Calculated properties

We ran PBEsol on Ta2VC2 (#166) and found that its K0 is 275 GPa.

When Fe5Al2Si (#139) is calculated with r2SCAN, the K0 is 140 GPa.